- a-InGaZnO₄ at a low density of 4.75 g/cm³, O atom (neighbours Ga at 1.83 Å (which has 4 O), Zn at 2.00 Å (3 O), In at 2.09 Å (4 O); 2.55 Å from the defect) at interstitial H (charge 0; as H on metal; nearest metals In at 1.8 Å, Ga at 3.0 Å, Ga at 3.6 Å, Zn at 3.6 Å and Zn at 4.3 Å): HSE06 on r2SCAN geometries (remark: a learned potential made the glass; the structure isn't a minimum in HSE06; this form is never the stable one in HSE06) isotropic ¹⁷O hyperfine coupling -31.0 MHz, principal ¹⁷O hyperfine value (smallest in size) 5.0 MHz, principal ¹⁷O hyperfine value (middle in size) 6.0 MHz, principal ¹⁷O hyperfine value (largest in size) -103 MHz